Relaxed structures from a DFT study of interstitial Ta at the perfect screw dislocation in Si (Fd-3m)

They can include metastable forms and reference structures, such as a clean host or a free molecule. Learned potentials proposed many of the starting structures, and made any amorphous part.

The defect in the dipole's cell (Si576Ta, charge +1), relaxed in r2SCAN:
577
Lattice="20.3435 -18.8596 1.9249 19.8426 18.8596 -1.9245 0 0 15.3992" pbc="T T T"
Si 28.893 9.822 -0.974
Si 26.66 9.078 -0.756
Si 13.283 8.964 -0.685
Si 24.446 5.928 -0.558
Si 13.278 6.608 -0.623
Si 24.409 13.015 -0.586
Si 17.762 5.878 -0.462
Si 19.979 6.687 -0.458
Si 19.971 9.043 -0.497
Si 15.502 9.771 -0.548
Si 22.192 9.849 -0.546
Si 15.501 12.128 -0.512
Si 22.186 12.207 -0.489
Si 17.718 12.934 -0.442
Si 17.791 3.524 -0.323
Si 17.696 15.289 -0.307
Si 19.907 16.105 -0.29
Si 13.572 -0.451 0.049
Si 15.737 0.365 -0.027
Si 32.471 0.368 -0.008
Si 39.052 0.385 0.007
Si 19.842 18.457 -0.044
Si 26.685 -0.54 0.099
Si 5.592 0.44 0.08
Si 24.611 -3.577 0.423
Si 13.505 -2.809 0.358
Si 5.483 2.783 0.358
Si 34.519 3.487 0.376
Si 32.284 2.694 0.496
Si 11.319 -3.698 0.64
Si 26.832 -2.836 0.594
Si 7.716 3.503 0.61
Si 11.308 -6.017 0.711
Si 7.709 5.876 0.708
Si 28.782 0.287 0.791
Si 30.02 6.669 0.816
Si 29.144 -9.052 0.933
Si 29.148 -6.69 0.865
Si 30.021 9.03 0.901
Si 9.055 -6.68 1.033
Si 9.927 9.004 0.985
Si 27.801 3.603 1.106
Si 27.782 5.951 1.107
Si 9.925 6.642 1.058
Si 31.372 -5.946 1.214
Si 12.165 9.74 1.207
Si 25.544 9.858 1.212
Si 31.376 -3.584 1.326
Si 14.409 5.844 1.349
Si 25.543 12.221 1.286
Si 6.761 -2.662 1.374
Si 12.205 2.677 1.352
Si 16.631 6.646 1.439
Si 23.325 6.705 1.381
Si 16.624 9.002 1.393
Si 23.32 9.065 1.356
Si 18.844 9.808 1.429
Si 14.382 12.905 1.407
Si 4.54 -3.482 1.495
Si 25.6 2.775 1.483
Si 14.426 3.486 1.494
Si 21.105 5.905 1.47
Si 18.834 12.164 1.477
Si 21.052 12.97 1.461
Si 33.591 -2.807 1.553
Si 10.287 -0.547 1.603
Si 18.918 2.736 1.632
Si 21.129 3.549 1.601
Si 21.023 15.324 1.606
Si 33.536 -0.461 1.893
Si 23.345 -0.396 1.932
Si 2.191 0.416 1.905
Si 12.408 0.354 1.885
Si 18.992 0.386 1.902
Si 25.515 0.424 1.858
Si 35.739 0.363 1.94
Si 16.785 -0.431 1.953
Si 6.672 -0.339 2.027
Si 19.151 -16.123 2.175
Si 21.364 -15.309 2.199
Si 21.273 -3.547 2.22
Si 16.832 -2.784 2.187
Si 21.342 -12.955 2.33
Si 19.084 -6.703 2.341
Si 14.62 -3.587 2.289
Si 23.484 -2.741 2.273
Si 35.651 2.709 2.255
Si 4.358 3.57 2.285
Si 16.882 -12.215 2.366
Si 23.562 -12.157 2.41
Si 16.873 -9.858 2.419
Si 23.56 -9.801 2.445
Si 19.095 -9.059 2.381
Si 14.632 -5.942 2.416
Si 21.302 -5.903 2.356
Si 14.657 -13.012 2.451
Si 25.783 -6.65 2.532
Si 10.155 -2.771 2.508
Si 31.159 3.49 2.545
Si 12.414 -9.088 2.611
Si 25.782 -9.002 2.589
Si 12.416 -6.739 2.623
Si 28.037 -3.531 2.635
Si 28.024 -5.896 2.731
Si 8.812 2.864 2.658
Si 31.147 5.857 2.677
Si 8.708 0.559 2.932
Si 28.893 9.831 2.879
Si 7.934 -5.862 3.025
Si 28.907 2.87 3.02
Si 32.517 -6.773 3.135
Si 7.945 -3.494 3.149
Si 28.726 0.536 3.13
Si 11.059 5.842 3.05
Si 26.664 6.706 3.086
Si 26.664 9.068 3.103
Si 30.25 -2.798 3.243
Si 11.062 3.477 3.186
Si 13.285 6.626 3.238
Si 13.28 8.986 3.18
Si 24.444 5.922 3.297
Si 19.97 9.034 3.349
Si 15.504 9.777 3.305
Si 22.191 9.838 3.298
Si 15.497 12.134 3.344
Si 24.405 13.004 3.251
Si 24.463 3.562 3.41
Si 17.758 5.869 3.385
Si 19.977 6.677 3.387
Si 22.185 12.197 3.355
Si 17.714 12.94 3.413
Si 34.714 -3.598 3.469
Si 3.389 -2.716 3.479
Si 15.567 2.698 3.475
Si 22.247 2.763 3.542
Si 17.784 3.512 3.522
Si 36.925 -2.786 3.563
Si 17.689 15.296 3.552
Si 19.899 16.109 3.567
Si 3.234 -0.377 3.822
Si 26.664 -0.376 3.815
Si 36.893 -0.434 3.812
Si 15.615 0.357 3.832
Si 22.277 0.414 3.831
Si 39.091 0.386 3.846
Si 19.828 18.458 3.844
Si 13.387 -0.458 3.931
Si 20.092 -0.407 3.858
Si 5.402 0.435 3.899
Si 32.509 0.363 3.894
Si 22.49 -16.095 4.098
Si 18.027 -15.342 4.132
Si 17.946 -3.572 4.13
Si 20.156 -2.759 4.112
Si 13.493 -2.802 4.208
Si 30.423 -0.601 4.219
Si 5.47 2.792 4.21
Si 34.526 3.493 4.243
Si 18.005 -12.986 4.271
Si 24.684 -12.937 4.337
Si 20.226 -12.182 4.265
Si 20.216 -9.826 4.308
Si 15.752 -6.726 4.33
Si 22.429 -6.669 4.307
Si 17.969 -5.926 4.259
Si 24.621 -3.509 4.263
Si 13.538 -12.239 4.424
Si 15.755 -9.083 4.36
Si 22.439 -9.027 4.355
Si 24.651 -5.869 4.41
Si 26.839 -2.702 4.403
Si 32.306 2.69 4.378
Si 26.908 -12.161 4.512
Si 13.536 -9.885 4.491
Si 26.908 -9.808 4.53
Si 11.266 -5.898 4.547
Si 11.259 -3.523 4.455
Si 7.656 3.679 4.497
Si 7.669 5.997 4.575
Si 29.147 -6.705 4.718
Si 30.017 6.663 4.665
Si 30.019 9.026 4.747
Si 29.139 -9.061 4.78
Si 9.93 9.015 4.835
Si 9.05 -6.665 4.889
Si 9.922 6.657 4.903
Si 31.399 -6.038 5.037
Si 27.777 3.556 5.045
Si 27.79 5.92 4.979
Si 31.407 -3.718 5.118
Si 12.158 9.768 5.079
Si 25.532 9.871 5.053
Si 25.531 12.227 5.134
Si 6.77 -2.694 5.194
Si 12.217 2.646 5.23
Si 14.411 5.828 5.199
Si 23.317 6.707 5.228
Si 16.627 8.998 5.241
Si 23.315 9.066 5.205
Si 4.548 -3.5 5.332
Si 14.437 3.466 5.349
Si 21.099 5.907 5.319
Si 16.633 6.639 5.289
Si 18.848 9.806 5.276
Si 18.841 12.163 5.323
Si 14.377 12.912 5.265
Si 21.06 12.973 5.306
Si 33.59 -2.816 5.396
Si 25.565 2.786 5.354
Si 21.123 3.552 5.448
Si 8.69 0.529 5.453
Si 18.912 2.736 5.48
Si 21.035 15.33 5.451
Si 33.663 -0.457 5.729
Si 6.569 -0.372 5.732
Si 18.977 0.386 5.74
Si 25.595 0.443 5.716
Si 16.786 -0.433 5.764
Si 23.401 -0.381 5.781
Si 2.192 0.416 5.81
Si 35.827 0.36 5.785
Si 12.308 0.323 5.879
Si 19.161 -16.124 6.021
Si 21.373 -15.314 6.044
Si 16.827 -2.783 6.032
Si 14.616 -3.591 6.135
Si 21.278 -3.538 6.072
Si 23.489 -2.724 6.129
Si 35.676 2.703 6.101
Si 4.354 3.571 6.14
Si 21.351 -12.959 6.179
Si 16.884 -12.209 6.219
Si 19.097 -9.052 6.233
Si 19.088 -6.697 6.194
Si 21.306 -5.893 6.208
Si 14.662 -13.009 6.313
Si 23.57 -12.16 6.259
Si 16.876 -9.853 6.271
Si 23.562 -9.805 6.294
Si 14.632 -5.945 6.258
Si 12.407 -9.083 6.433
Si 25.789 -9.027 6.43
Si 12.408 -6.726 6.425
Si 25.781 -6.665 6.372
Si 28.003 -3.52 6.44
Si 8.822 2.75 6.364
Si 31.128 3.494 6.402
Si 10.165 -2.881 6.501
Si 31.139 5.862 6.529
Si 28.006 -5.886 6.566
Si 30.383 -0.607 6.677
Si 28.89 9.826 6.725
Si 10.271 -0.577 6.78
Si 7.917 -5.859 6.881
Si 11.043 5.839 6.891
Si 26.644 6.747 6.913
Si 26.653 9.093 6.937
Si 32.501 -6.738 7.024
Si 7.916 -3.494 7.026
Si 30.248 -2.908 6.961
Si 28.896 2.802 6.958
Si 11.031 3.472 7.008
Si 13.284 8.963 7.021
Si 24.435 5.941 7.148
Si 13.28 6.607 7.08
Si 22.193 9.848 7.147
Si 24.409 13.017 7.106
Si 17.764 5.876 7.237
Si 19.982 6.685 7.239
Si 19.973 9.041 7.201
Si 15.503 9.771 7.152
Si 15.5 12.129 7.19
Si 22.188 12.206 7.207
Si 34.698 -3.593 7.324
Si 3.409 -2.715 7.319
Si 15.585 2.705 7.335
Si 24.443 3.587 7.271
Si 17.718 12.934 7.259
Si 36.908 -2.783 7.423
Si 22.236 2.771 7.395
Si 17.795 3.522 7.377
Si 17.694 15.289 7.394
Si 19.905 16.105 7.41
Si 32.392 0.313 7.603
Si 3.366 -0.374 7.682
Si 20.081 -0.402 7.707
Si 26.633 -0.38 7.712
Si 36.852 -0.435 7.707
Si 15.744 0.365 7.679
Si 22.282 0.422 7.668
Si 39.046 0.384 7.721
Si 19.837 18.456 7.664
Si 13.577 -0.451 7.752
Si 5.592 0.44 7.781
Si 28.735 0.586 7.794
Si 22.484 -16.091 7.96
Si 18.042 -15.337 7.98
Si 17.945 -3.563 7.98
Si 20.157 -2.753 7.963
Si 18.012 -12.984 8.118
Si 20.23 -12.18 8.111
Si 17.966 -5.919 8.109
Si 24.634 -3.512 8.107
Si 13.507 -2.809 8.06
Si 5.483 2.784 8.058
Si 34.523 3.476 8.074
Si 24.687 -12.934 8.197
Si 20.221 -9.825 8.156
Si 15.753 -9.077 8.21
Si 22.441 -9.024 8.202
Si 15.747 -6.72 8.181
Si 22.434 -6.668 8.155
Si 32.304 2.652 8.183
Si 13.528 -12.221 8.273
Si 13.525 -9.857 8.338
Si 24.656 -5.871 8.254
Si 11.32 -3.697 8.34
Si 26.848 -2.702 8.258
Si 7.716 3.504 8.309
Si 26.903 -12.137 8.41
Si 26.906 -9.788 8.405
Si 11.308 -6.015 8.411
Si 7.71 5.877 8.407
Si 30.021 6.687 8.516
Si 29.142 -9.047 8.63
Si 29.141 -6.683 8.558
Si 30.025 9.044 8.6
Si 9.055 -6.676 8.732
Si 9.926 9.007 8.68
Si 27.765 6.034 8.815
Si 9.926 6.644 8.755
Si 31.354 -5.914 8.902
Si 27.749 3.718 8.852
Si 12.159 9.757 8.903
Si 25.537 9.877 8.906
Si 31.337 -3.541 9
Si 14.411 5.843 9.049
Si 25.541 12.234 8.982
Si 6.762 -2.662 9.072
Si 12.207 2.677 9.052
Si 16.633 6.646 9.138
Si 23.314 6.725 9.08
Si 16.626 9.002 9.092
Si 23.315 9.08 9.056
Si 18.846 9.807 9.128
Si 14.375 12.912 9.105
Si 4.542 -3.482 9.19
Si 25.575 2.828 9.2
Si 14.428 3.486 9.194
Si 21.101 5.911 9.173
Si 18.837 12.162 9.176
Si 21.054 12.969 9.158
Si 33.566 -2.804 9.25
Si 10.288 -0.546 9.301
Si 18.917 2.738 9.338
Si 21.125 3.554 9.307
Si 21.025 15.323 9.303
Si 33.428 -0.465 9.574
Si 23.37 -0.375 9.646
Si 2.187 0.415 9.609
Si 12.408 0.355 9.585
Si 18.998 0.39 9.624
Si 35.663 0.355 9.637
Si 25.53 0.48 9.57
Si 16.79 -0.429 9.667
Si 6.675 -0.339 9.726
Si 19.154 -16.123 9.878
Si 21.365 -15.308 9.9
Si 21.288 -3.536 9.922
Si 16.836 -2.781 9.892
Si 21.344 -12.953 10.031
Si 19.091 -6.697 10.041
Si 14.623 -3.584 9.991
Si 23.503 -2.721 9.975
Si 35.65 2.703 9.952
Si 4.358 3.571 9.984
Si 14.659 -13.02 10.148
Si 16.882 -12.216 10.065
Si 23.563 -12.154 10.109
Si 16.876 -9.858 10.118
Si 23.561 -9.797 10.144
Si 19.098 -9.054 10.08
Si 14.634 -5.938 10.117
Si 21.311 -5.892 10.056
Si 25.784 -6.642 10.225
Si 10.155 -2.769 10.207
Si 28.833 0.591 10.233
Si 31.169 3.496 10.211
Si 12.417 -9.08 10.31
Si 25.781 -8.995 10.285
Si 12.419 -6.733 10.323
Si 28.02 -3.516 10.294
Si 28.017 -5.882 10.421
Si 8.813 2.865 10.356
Si 31.158 5.863 10.365
Si 8.71 0.56 10.631
Si 28.896 9.846 10.578
Si 7.934 -5.857 10.723
Si 28.917 2.882 10.666
Si 11.059 5.845 10.748
Si 32.504 -6.75 10.826
Si 7.946 -3.491 10.848
Si 26.648 6.772 10.783
Si 26.657 9.116 10.804
Si 30.201 -2.751 10.915
Si 11.062 3.48 10.885
Si 13.284 6.63 10.934
Si 13.278 8.992 10.872
Si 24.436 5.965 10.999
Si 15.503 9.78 11.002
Si 22.19 9.844 11.001
Si 15.495 12.136 11.038
Si 24.406 13.004 10.954
Si 24.443 3.612 11.112
Si 17.756 5.872 11.086
Si 19.975 6.681 11.09
Si 19.969 9.037 11.051
Si 22.185 12.201 11.057
Si 17.713 12.941 11.109
Si 34.703 -3.591 11.162
Si 3.392 -2.718 11.177
Si 15.567 2.699 11.176
Si 17.782 3.516 11.224
Si 17.688 15.297 11.245
Si 36.914 -2.785 11.26
Si 22.247 2.777 11.253
Si 19.9 16.108 11.263
Si 26.9 -0.359 11.392
Si 3.238 -0.378 11.52
Si 36.848 -0.432 11.504
Si 15.61 0.359 11.536
Si 39.062 0.383 11.544
Si 19.825 18.458 11.531
Si 13.384 -0.456 11.633
Si 20.13 -0.399 11.578
Si 32.369 0.325 11.62
Si 5.404 0.435 11.597
Si 22.329 0.428 11.555
Si 30.169 -0.507 11.748
Si 22.489 -16.095 11.8
Si 18.026 -15.346 11.832
Si 17.957 -3.566 11.831
Si 20.171 -2.752 11.815
Si 13.493 -2.799 11.908
Si 5.471 2.793 11.909
Si 34.519 3.488 11.93
Si 18.004 -12.988 11.969
Si 24.685 -12.936 12.036
Si 20.225 -12.181 11.964
Si 20.22 -9.822 12.007
Si 15.758 -6.72 12.029
Si 22.442 -6.659 12.006
Si 17.976 -5.921 11.958
Si 24.656 -3.49 11.961
Si 32.301 2.673 12.047
Si 13.543 -12.231 12.117
Si 15.76 -9.077 12.058
Si 22.444 -9.02 12.054
Si 24.669 -5.857 12.109
Si 26.886 -2.678 12.105
Si 26.909 -12.158 12.21
Si 13.542 -9.878 12.188
Si 26.91 -9.804 12.225
Si 11.268 -5.89 12.246
Si 11.26 -3.518 12.154
Si 7.657 3.681 12.196
Si 7.669 5.999 12.273
Si 29.146 -6.698 12.406
Si 30.034 6.682 12.354
Si 30.027 9.039 12.442
Si 29.14 -9.056 12.475
Si 9.929 9.019 12.532
Si 9.052 -6.654 12.589
Si 27.796 5.98 12.647
Si 9.922 6.661 12.601
Si 31.387 -6.002 12.728
Si 27.831 3.632 12.677
Si 31.399 -3.669 12.784
Si 12.157 9.774 12.771
Si 25.531 9.879 12.767
Si 25.53 12.232 12.843
Si 6.771 -2.694 12.894
Si 12.214 2.648 12.929
Si 14.409 5.831 12.896
Si 23.313 6.719 12.938
Si 16.625 9 12.94
Si 23.313 9.075 12.912
Si 4.548 -3.5 13.033
Si 25.616 2.86 13.018
Si 14.434 3.469 13.047
Si 21.097 5.913 13.023
Si 16.63 6.642 12.989
Si 18.846 9.808 12.977
Si 18.84 12.165 13.022
Si 14.378 12.912 12.961
Si 21.06 12.974 13.008
Si 33.587 -2.811 13.096
Si 21.035 15.33 13.149
Si 8.69 0.53 13.152
Si 18.91 2.74 13.182
Si 21.12 3.558 13.154
Si 25.753 0.505 13.341
Si 33.594 -0.457 13.428
Si 6.569 -0.371 13.431
Si 18.979 0.389 13.437
Si 16.787 -0.432 13.461
Si 23.519 -0.384 13.493
Si 2.19 0.414 13.504
Si 35.778 0.358 13.483
Si 12.302 0.324 13.578
Si 19.155 -16.126 13.722
Si 21.369 -15.317 13.745
Si 16.829 -2.781 13.729
Ta 28.462 0.423 13.71
Si 14.618 -3.588 13.834
Si 21.297 -3.528 13.773
Si 23.526 -2.735 13.836
Si 35.659 2.703 13.797
Si 4.354 3.57 13.839
Si 21.348 -12.962 13.878
Si 16.882 -12.211 13.917
Si 19.099 -9.05 13.932
Si 19.094 -6.692 13.893
Si 21.317 -5.889 13.907
Si 14.659 -13.012 14.007
Si 23.569 -12.162 13.958
Si 16.877 -9.852 13.969
Si 23.562 -9.807 13.992
Si 14.636 -5.941 13.957
Si 31.169 3.518 14.05
Si 12.414 -9.073 14.13
Si 25.791 -9.031 14.128
Si 12.412 -6.719 14.123
Si 25.786 -6.671 14.072
Si 28.028 -3.532 14.149
Si 8.821 2.751 14.063
Si 10.164 -2.88 14.201
Si 31.15 5.879 14.224
Si 28.015 -5.897 14.267
Si 10.267 -0.576 14.481
Si 28.964 2.774 14.533
Si 7.917 -5.857 14.584
Si 11.042 5.842 14.591
Si 26.66 6.726 14.619
Si 32.5 -6.729 14.71
Si 7.915 -3.493 14.728
Si 30.283 -2.945 14.69
Si 11.03 3.474 14.707
Si 30.442 -0.642 14.851
Si 34.704 -3.594 15.017
Si 3.41 -2.717 15.02
Si 15.582 2.706 15.033
Si 24.463 3.567 14.967
Si 36.914 -2.784 15.118
Si 22.248 2.768 15.087
Si 22.312 0.418 15.349
Si 3.366 -0.375 15.377
Si 20.098 -0.405 15.386
Si 36.859 -0.434 15.384
Si 22.484 -16.093 15.658
Si 18.03 -15.343 15.679
Si 17.946 -3.562 15.675
Si 20.16 -2.754 15.658
Si 18.005 -12.99 15.817
Si 20.223 -12.189 15.81
Si 17.969 -5.918 15.807
Si 24.686 -12.935 15.896
Si 20.212 -9.836 15.855
Si 15.757 -9.073 15.909
Si 22.432 -9.043 15.902
Si 15.749 -6.718 15.879
Si 22.418 -6.693 15.856
Si 13.537 -12.212 15.968
Si 13.529 -9.85 16.035
Si 24.638 -5.919 15.957
Si 26.903 -12.139 16.109
Si 26.907 -9.79 16.105
